| crystal | space group | system | theory | mean nearest-neighbour (NN) spacing [Å] | shortest Se–neighbor distance in the first coordination shell [Å] | d_max from Se to its first coordination shell [Å] |
|---|---|---|---|---|---|---|
| TeSe3O12 | P2 | +4.5% shear strain between [001] and [010] | r2SCAN | 1.802 | 1.765 | 1.892 |